Calculated properties

2H-WS2 (P63/mmc) with a substitutional Ge_S density of 7.7×10²⁰ cm⁻³ (2.08% of the S sublattice), bulk layered host, neutral dopants in periodic supercell geometry, lattice parameters held at undoped r2SCAN+rVV10 values, site sym. 3m
functional: r2SCAN+rVV10
remark: not checked against measurements; another form is close in energy, and other methods may prefer it
relative change in lattice parameter perpendicular to c at zero stress: -0.094 %
ratio of linear lattice strain to dopant concentration, ε/N: 1.47 Å3
calculated energy gap change attributable purely to doping-induced lattice strain: 0.029 eV